Computed values

Crystal, System, Functional, Remark, Result
one Cl2 molecule on free-standing monolayer h-BN with a ten-atom hole (two fused rings) whose 8 rim atoms each carry one H, "the relaxed defect's two sides differ, and one is called the upper, in its physisorption well on the upper side", r2SCAN+rVV10, the molecule can also react with the sheet, height of its centre of mass above the sheet's mid-plane 3.34 Å; in-plane c.m. offset from the middle of the defect 2.40 Å; acute angle between the molecule's axis and the sheet's normal 16 degrees; net molecular charge (Bader) -0.10 e; minimum distance between Cl of the molecule and N of the sheet 2.66 Å; minimum distance between Cl of the molecule and B of the sheet 3.12 Å
the gas-phase reaction Bi(NMe2)3 → BiH(NMe2)2 + MeN=CH2, -, CCSD(T)//PBE0-D3(BJ), not checked against measurements, Δ‡H at 298 K (one step) 202.5 kJ mol⁻¹
4H-SiC, "H interstitial next to a substitutional N impurity at the C site (H_i–N_C), at the k site of C, total magnetic moment 0 μ_B for q = +2 and 1 μ_B for q = +1", DD-r2SCAN, it has rearranged away from the named sites; one charge is never the lowest (negative U); the pair isn't bound at some charges, ΔQ (+2/+1) 1.74 amu^½ Å; ΔR_max between charge states +2 and +1 1.23 Å
adsorbate-free Mo (110) facet, "C atom (in C10H14CuO4; bonded to O and 2 C, and to Mo of the surface; one of 2 alike) of the adsorbed product of the step Cu(acac)2 → Cu(acac)* + acac*, adsorbed at a surface density of 0.89 × 10¹⁴ per cm²", r2SCAN ΔSCF on r2SCAN+rVV10 geometries, not checked against measurements; the product may have lower forms, "ΔBE(C 1s) vs. C bonded to 4 H in gas-phase CH4, after adding the work function Φ of the adsorbate-free surface -0.25 eV; initial-state component of the C 1s XPS chemical shift with respect to C coordinated by 4 H in gaseous CH4, after addition of the adsorbate-free substrate's work function 4.15 eV; C 1s binding-energy shift due to final-state effects, relative to carbon bonded to 4 hydrogen atoms in gaseous CH4, after adding the work function of the surface without adsorbates -4.40 eV"